{"compound": "hexagonal Zn3Pd2Mg", "space_group": "P6/mmm, hexagonal", "method": "DFT (PBEsol)", "mean density of states in a window of roughly ±0.2 eV centred on E_F [states/eV per atom]": 0.320}
{"compound": "tetragonal AgTaZr", "space_group": "P4/nmm, tetragonal", "method": "EAM (force field)", "VRH shear modulus G [GPa]": 42.30, "Young's modulus (Voigt–Reuss–Hill average) [GPa]": 114.4, "elastic constant C11 [GPa]": 164.9, "elastic constant C12 [GPa]": 119.8, "elastic constant C13 [GPa]": 114.1, "elastic constant C33 [GPa]": 144.9}
{"compound": "tetragonal SnPtRuSc", "space_group": "I-4m2, tetragonal", "method": "OFR2", "E_form [eV atom⁻¹]": -0.71}
{"compound": "orthorhombic Al4P2AsSb", "space_group": "Amm2, orthorhombic", "system": "biaxial ε_∥ = -0.75%, (001) plane", "method": "HSE06 hybrid DFT", "computed band gap [eV]": 0.97}
{"compound": "tetragonal NbHfCN", "space_group": "I41md, tetragonal", "method": "optB88-vdW", "E_form [eV atom⁻¹]": -1.28}
{"compound": "Sn4HgSeTe4", "space_group": "R3m", "method": "SevenNet-0 (machine-learned potential)", "E_form [eV atom⁻¹]": -0.29}
{"compound": "tetragonal CrTa5", "space_group": "P4/mmm, tetragonal", "method": "r2SCAN+rVV10", "mean density of states in a window of roughly ±0.2 eV centred on E_F [states/eV per atom]": 1.184}
{"compound": "Hg4SSeTe2", "space_group": "I-42m", "method": "PET-MAD-S 1.6 (machine-learned potential)", "bulk modulus B_0 [GPa]": 44}
{"compound": "Mg3AlGaS6", "space_group": "R3m", "method": "r2SCAN meta-GGA", "remark": "doubtful", "mean clamped-ion dielectric constant": 5.324, "mean long-wavelength refractive index": 2.307}
{"compound": "trigonal Sc2CF2", "space_group": "P-3m1, trigonal", "method": "HISS", "computed minimum vertical band gap [eV]": 2.811}
{"compound": "monoclinic SnCa2Ba3S6", "space_group": "C2, monoclinic", "method": "r2SCAN meta-GGA", "volume per atom [Å³ per atom]": 28.7}
{"compound": "trigonal Zn2HgCd3Se6", "space_group": "P3m1, trigonal", "system": "in the Cd3HgZn2S6 lattice", "method": "HSE06 hybrid DFT", "computed band gap [eV]": 1.52}
{"compound": "orthorhombic W3MoV6", "space_group": "Amm2, orthorhombic", "method": "optB88-vdW", "computed band gap [eV]": 0.00}
{"compound": "monoclinic AuKRbAs", "space_group": "P21/m, monoclinic", "method": "DFT (PBEsol)", "average electron effective mass [m0]": 0.29}
{"compound": "trigonal Nb4Ta2C3N3", "space_group": "P3m1, trigonal", "method": "r2SCAN+SOC", "E_form [eV atom⁻¹]": -0.96}
{"compound": "monoclinic HgSb2Te2Cl2", "space_group": "C2/m, monoclinic", "method": "DFT (PBEsol)", "wavenumber of the lowest-lying optical phonon at the Brillouin zone centre (negative if imaginary) [cm-1]": 20.78}
{"compound": "Mg4Pt3AuGa2", "space_group": "C2", "system": "+3% biaxial strain in the (001) plane", "method": "DFT (PBEsol)", "wavenumber of the lowest-lying optical phonon at the Brillouin zone centre (negative if imaginary) [cm-1]": 50.50}
{"compound": "cubic In4P3Sb", "space_group": "P-43m, cubic", "method": "PET-OMat-S+D3(BJ) (machine-learned potential)", "bulk modulus B_0 [GPa]": 56}
{"compound": "rhombohedral Al4In4SbAs7", "space_group": "R3m, rhombohedral", "method": "HSE06 hybrid DFT", "volume per atom [Å³ per atom]": 26.4}
{"compound": "LiRuF6", "space_group": "R-3", "method": "DFT (PBEsol)", "net magnetic moment μ [μ_B/atom]": 0.38}
{"compound": "monoclinic Lu4PAsBi2", "space_group": "P2/m, monoclinic", "method": "r2SCAN meta-GGA", "wavenumber of the lowest-lying optical phonon at the Brillouin zone centre (negative if imaginary) [cm-1]": 57.64}
{"compound": "tetragonal BeCN2", "space_group": "I-42d, tetragonal", "system": "under 6 GPa", "method": "HSE06 hybrid DFT", "computed minimum vertical band gap [eV]": 5.753}
{"compound": "hexagonal TaHfB4", "space_group": "P6/mmm, hexagonal", "system": "in the HfZrB4 lattice", "method": "r2SCAN meta-GGA", "300 K lattice-scattering resistivity in the basal plane [μΩ-cm]": 9.358, "c-axis electron-phonon resistivity at 300 K [μΩ-cm]": 10.84, "electron-phonon mass enhancement parameter λ": 0.506, "electron mean free path λ (300 K) [nm]": 10.13}
{"compound": "orthorhombic V2NbHfC4", "space_group": "Cmmm, orthorhombic", "method": "TM", "E_form [eV atom⁻¹]": -0.60}
{"compound": "trigonal GaB2Sb3", "space_group": "P3m1, trigonal", "method": "HSE12", "volume per atom [Å³ per atom]": 21.1}
{"compound": "monoclinic Zr4Se7S", "space_group": "Cm, monoclinic", "method": "optB88-vdW", "remark": "doubtful: it includes the strain energy of another functional's geometry", "mixing energy relative to ZrS2 and ZrSe2 in the P63mc structure [meV atom⁻¹]": 1.078}
{"compound": "rhombohedral InAg2TlCl6", "space_group": "R-3, rhombohedral", "method": "DFT (PBEsol)", "E_form [eV atom⁻¹]": -0.85}
{"compound": "orthorhombic SnCs2BrI3", "space_group": "Immm, orthorhombic", "method": "r2SCAN meta-GGA", "volume per atom [Å³ per atom]": 49.7}
{"compound": "trigonal Hg2Mg2S3Se", "space_group": "P3m1, trigonal", "method": "DFT (PBEsol)", "wavenumber of the lowest-lying optical phonon at the Brillouin zone centre (negative if imaginary) [cm-1]": 21.08}
{"compound": "tetragonal AlIr2HfCa", "space_group": "I-4m2, tetragonal", "method": "DFT (PBEsol)", "ab-plane ρ × λ [10⁻¹⁶ Ω m²]": 20.22, "product of resistivity and electron mean free path along the c direction [10⁻¹⁶ Ω m²]": 13.35, "ν_H": 0.369, "polycrystalline P-wave velocity [km s⁻¹]": 4.123, "S-wave velocity of the polycrystalline material [km s⁻¹]": 1.877, "Debye temperature from elastic wave velocities [K]": 233.4}
{"compound": "LiNbO3-type TiMgO3", "space_group": "R3c, rhombohedral", "system": "biaxial ε_∥ = +2%, (10-10) plane", "method": "rigid-ion Morse (force field)", "energy relative to the unstrained structure [meV atom⁻¹]": 9.073, "average in-plane stress (tensile positive) [GPa]": 6.876}
{"compound": "BaAl2Zn2", "space_group": "I4/mmm", "method": "rev-vdW-DF2", "E_form [eV atom⁻¹]": -0.30}